Calculated properties

We ran r²SCAN+rVV10 with HSE06 band edges on lead(111) on a Zr-ended calcium zirconate (010) substrate and found that its Schottky barrier Φ_n is 2.15 eV. We ran HSE06 with r²SCAN's spin-orbit shift on a MoSSe/ZrSeS heterobilayer and found that its calculated band gap E_g of the bottom layer is 1.376 eV and its calculated band gap E_g of the top layer is 1.938 eV. When the amorphous hafnium silicate–largely disordered PdY interface, with 7 O/nm² at the interface is calculated with r2SCAN meta-GGA (remark: a learned potential made the glass), the work function Φ of the detached electrode is 2.947 eV. We ran a dielectric-dependent hybrid+SOC on β-AlGaO₃/β-Al₀.₅Ga₁.₅O₃, coherently strained to (−201)-oriented β-Al₀.₂₅Ga₁.₇₅O₃ (remark: this method failed a lab check: barrier for holes) and found that its valence-band offset (first layer minus the second layer) is -0.157 eV. We ran r²SCAN+rVV10 on copper germanide (001) deposited on KNdS₂(0001) and found that its minimum distance across the interface d_min is 3.32 Å and its interface dipole (ID) is 2.25 eV. We ran r²SCAN with hybrid band edges on amorphous Hf₀.₆Zr₀.₄O₂/SiGe (remark: a learned potential made the glass; this method failed its lab check) and found that its conduction band discontinuity (insulator relative to the semiconductor) is 1.803 eV and its valence band discontinuity (hole barrier) is 3.114 eV. We ran r2SCAN meta-GGA on the boron arsenide (110)–titanium disilicide interface and found that its interface energy per unit area is 1.04 J/m^2. We ran r²SCAN+rVV10 on erbium oxyselenide (0001) deposited on palladium(II) selenide (100) and found that its work of separation is 0.75 J/m^2, its minimum distance across the interface d_min is 2.09 Å and its interface dipole (ID) is -1.09 eV. When the InGaP₂(001)–scandium interface is calculated with r²SCAN with HSE06 band edges (remark: this method failed a lab check: a barrier's change between two contacts on one III–V crystal; this method failed a lab check: a barrier's change between two nitrides or other such compounds on Si or Ge), the Schottky barrier Φ_n is 0.60 eV and the Schottky barrier Φ_p is 1.13 eV. We ran r²SCAN+rVV10 with HSE06 band edges on MoSSe monolayer (S side down) on a copper(110) electrode (remark: this method failed a lab check: a barrier's change between two contacts, against spectra) and found that its Schottky barrier Φ_n is 0.384 eV and its Schottky barrier Φ_p is 1.564 eV. When the β-Ga₂O₃(100)–ZrPt₃ interface is calculated with r2SCAN meta-GGA, the interface energy per unit area is 0.36 J/m^2. When zinc(0001) on a Ti-ended calcium titanate (010) substrate is calculated with r²SCAN+rVV10 (remark: this method failed a lab check: a work of adhesion's change between two substrates), the work of separation is 0.72 J/m^2 and the work of adhesion W_ad (at most 2γ_metal) is 0.72 J/m^2. We ran r²SCAN+rVV10 with HSE06 band edges on Zr₂N₂S(0001) with a hexagonal silicon nitride (0001) overlayer and found that its valence-band offset (film minus the substrate) is -0.31 eV and its conduction-band offset (film minus the substrate) is 4.05 eV. When Ti₅Al₂C₃(0001) deposited on lead iodide (0001) [4H polytype] is calculated with r²SCAN+rVV10, the minimum distance across the interface d_min is 2.68 Å and the interface dipole (ID) is -0.47 eV. When cubic carbon(111) deposited on tungsten mononitride (0001) is calculated with r²SCAN+rVV10 (remark: this method missed its lab check), the bulk static dielectric constant of the film material along the film normal is 5.79 and the surface-normal component of the film material's bulk electronic dielectric tensor is 5.79. We ran a dielectric-dependent hybrid+SOC on PbZr₀.₅Ti₀.₅O₃/PbSn₀.₇₅Ti₀.₂₅O₃, coherently strained to (001)-oriented PbSn₀.₇₅Ti₀.₂₅O₃ and found that its valence-band offset (first layer minus the second layer) is 0.412 eV, its calculated band gap E_g of the first layer is 3.158 eV and its calculated band gap E_g of the second layer is 3.455 eV. When the Te-on-P substitutional defect at the interface of In₀.₅Al₀.₅P on (001)-oriented In₀.₅Ga₀.₅P (2D concentration of 1.55×10¹⁴ atoms per cm²) is calculated with r2SCAN meta-GGA, the ΔE_seg (In₀.₅Ga₀.₅P bulk → interface) is 0.04 eV, the ΔE_seg (In₀.₅Al₀.₅P bulk → interface) is -0.10 eV and the ΔE for solute transfer (bulk In₀.₅Ga₀.₅P → bulk In₀.₅Al₀.₅P) is 0.14 eV. When Si→C substitution at the NiSi(212)/Si(001) junction interface (2D concentration of 0.56×10¹⁴ atoms per cm²) is calculated with r2SCAN meta-GGA (remark: another sort of site lies lower; the contact is strongly strained; an idealized interface; this method failed its lab check), the energy change on moving the impurity from bulk silicon to the interface is -0.31 eV and the ΔE_seg (NiSi bulk → interface) is -2.32 eV. When monolayer WSSe (S side down) on ZrSiTe is calculated with r²SCAN+rVV10, the unrelaxed work of separation W_sep is 0.289 J/m^2, the interfacial separation d_int is 3.498 Å, the contact work function is 4.907 eV and the vacuum level with the sheet relative to that without it is -0.643 eV. When Al in Ti at 800 K is calculated with r2SCAN meta-GGA, the free energy of solute segregation to grain boundaries is -0.152 eV, the minimum segregation energy is -0.074 eV and the lattice volume expansion per solute atom is -2.361 Å^3. When the amorphous SiO₂/largely crystalline HfO₂ stack with an Sr–La oxide layer, 75% Sr and 25% La is calculated with r²SCAN with HSE06's opening (remark: a learned potential made the glass), the calculated E_g(slab) is 4.723 eV. When ScAu on SiGe(001) is calculated with r2SCAN meta-GGA, the interface energy per unit area is 0.27 J/m^2. We ran HSE06+SOC on Mg₀.₃₇₅Zn₀.₆₂₅O/Cd₀.₁₈₇₅Zn₀.₈₁₂₅O, coherently strained to (10−10)-oriented Mg₀.₀₆₂₅Zn₀.₉₃₇₅O (remark: this method failed a lab check: barrier for holes) and found that its valence-band offset (first layer minus the second layer) is -0.469 eV. We ran r2SCAN meta-GGA on AgAl on amorphous Al2O3 (remark: a learned potential made the glass) and found that its work function Φ of the detached electrode is 4.212 eV and its unrelaxed work of separation is 1.310 J/m^2.